crystal, method, remark, unrelaxed work of separation [J/m²], spacing [Å], work function of the contact [eV], change of vacuum level on adding the sheet [eV]
monolayer Bi2Se3 on Pd(110), r²SCAN+rVV10, the sheet didn't stay whole, 2.76, 1.63, 4.85, 0.287
monolayer WSSe (S side down) on Ti3C2Cl2, r²SCAN+rVV10, -, 0.290, 3.26, 4.54, -0.586
ML WSi2N4/Au(100) interface, r²SCAN+rVV10, -, 0.487, 3.11, 5.14, -0.786
ML SnSe2/Ir(111) interface, r²SCAN+rVV10, the sheet didn't stay whole, 4.45, 1.91, 5.54, -0.00751
monolayer α-In2Se3 (octahedral In down) on Nb2CS2, r²SCAN+rVV10, -, 0.264, 3.30, 5.90, -1.49
ML PtSe2/Ta2Se interface, r²SCAN+rVV10, -, 0.360, 3.24, 3.77, 0.760
monolayer Bi2Te3 on Cu(110), r²SCAN+rVV10, -, 1.20, 2.13, 4.49, -0.143
monolayer PdSe2 on Cu(100), r²SCAN+rVV10, the sheet didn't stay whole, 1.98, 1.87, 4.59, 0.529